Calculations on an O atom (bonded to 2 In, 1 Ga and 1 Zn at 1.98 to 2.34 Å) in amorphous InGaZnO4 (cooled at 270 K/ps) (defect-free, quenched sample 6) with LAK on r2SCAN geometries (remark: such values missed their lab check; a learned potential made the glass) yield a ¹⁷O quadrupolar coupling constant C_Q of 1.33 MHz.